Sc2Rh4ZnAl (R-3m); PBEsol; E_f -0.9 eV/atom
trigonal TiPt₂Se₃Te₃ (P3m1); LDA; theoretical energy gap 0.0 eV